DFT results

* Ti(11-20)/1L-PbI2: r2SCAN+rVV10 with HSE06 band edges (remark: the sheet didn't stay whole; this method failed a lab check: a barrier's change between two contacts, against spectra) φ_Bn 1.23 eV